Calculations on Cu2P2Sn [P-3m1] with AM05 (remark: doubtful: it includes the strain energy of another functional's geometry) yield an energy of formation of -0.03 eV per atom.
With HSE06, we obtain for Rh3Ni3Cu2Al8 [P4/mmm] an energy of formation of -0.81 eV per atom.
Calculations on CoCuIrW [F-43m] with MACE-MPA-0 (machine-learned potential) yield an energy of formation of 0.05 eV per atom.
With PET-OMat-S (machine-learned potential), we obtain for N5Nb4Zr [C2/m] an energy of formation of -1.12 eV per atom.
Calculations on Ag3H2S [Immm] with SevenNet-l3i5 (machine-learned potential) (remark: doubtful: it relaxed to a cell whose proportions differ from the given one's by over 8%) yield an energy of formation of 0.30 eV per atom.
Calculations on FeRuTaTl [F-43m] with r²SCAN+rVV10 yield an energy of formation of 0.23 eV per atom.
With r²SCAN+rVV10, we obtain for S5SeTi3 [R3] an energy of formation of -1.54 eV per atom.
Calculations on AsBi2Cu6N [Fm-3m] with vdW-DF-C09 (remark: doubtful: it includes the strain energy of another functional's geometry) yield an energy of formation of 0.37 eV per atom.
With PBEsol, we obtain for MgSr4Te5 [I4/mmm] an energy of formation of -1.50 eV per atom.
Calculations on CuTiZn [P6/mmm] with PET-OMAD-S (machine-learned potential) yield an energy of formation of -0.18 eV per atom.
With PBEsol, we obtain for Bi2LiNbO6 [R3] an energy of formation of -1.96 eV per atom.
With PET-MAD-S 1.6 (machine-learned potential), we obtain for Ti4PbC2Se [P-6m2] an energy of formation of -0.97 eV per atom.